When Cs2SiF6 (Fm-3m) is calculated with GW (G0W0@PBEsol), the calculated band gap is 11.0 eV.
We ran HSE06 on orthorhombic ZrGe3O8 (Pmmm) and found that its calculated smallest direct gap is 2.632 eV.
When monoclinic ordered Cs0.5K0.5GeBr3 (Pm) is calculated with r2SCAN+D3(BJ), the volume is 35 Å³ per atom.
In experiments on BaF2 (Fm-3m), the static permittivity is 7.34 (temperature doubtful, printed as about 20 K). We ran PBE on cubic BaF2 and found that its static dielectric constant is 9.